Calculated properties

Calculations on a Zn atom (bonded to 4 O; 2.88 Å from the defect) at an O vacancy holding one H (charge -1; as H on metal; the missing O was bonded to 2 In, 1 Ga and 1 Zn; nearest metals Ga at 1.6 Å, In at 2.1 Å, In at 2.2 Å, Zn at 2.9 Å and Zn at 3.0 Å) in amorphous In-Ga-Zn oxide (In:Ga:Zn = 3:2:1) with r2SCAN (remark: not checked against measurements; a learned potential made the glass; it may ionize in a larger cell; metals trap two of the electrons, and in HSE06 such forms are almost never as stable as charge +1; without the cell's charged background, about 0.2 eV higher per unit of positive charge; with the core hole its sign may differ) yield an initial-state Zn 1s binding-energy shift (relative to its element's mean in the defect-free film) of -0.25 eV and an initial-state Zn 1s binding-energy shift (relative to the same atom without the defect) of -0.06 eV.
Calculations on an extra Br atom in amorphous Ti35Si22N43 (mean over cells, no tunneling) with PBEsol + harmonic transition-state theory on rescaled r2SCAN geometries and vibrations (remark: not checked against measurements; a site's energy may be too low, if the glass itself settled; a saddle's energy may be too low, if the glass itself settled; a most stable site has a host atom moved to another place, and a lower one may have been missed; leaves out a cell with no converged saddle; for H in metallic glasses such barriers are mostly above the measured ones; a learned potential made the glass; may be off by several orders of magnitude) yield a log10 of the diffusivity in m²/s (25 °C) of -89.4, a log10 of the diffusivity in m²/s (100 °C) of -72.9 and a log10 of the diffusivity in m²/s (400 °C) of -43.7.